Simulation summary

the reaction cyclo[C(CH2CH2)CHCHCHCH]* → cyclo[C(CHCH2)CHCHCHCH]* + H* on Mo(110) by RPBE//rev-vdW-DF2 -> activation barrier from the adsorbed reactant 0.25 eV
bond scission of adsorbed CHCOH that gives CCOH* and H* on ruthenium (10-15) by RPBE//rev-vdW-DF2 -> activation barrier from the adsorbed reactant 0.19 eV, energy of the transition state relative to the gas-phase reactant -2.68 eV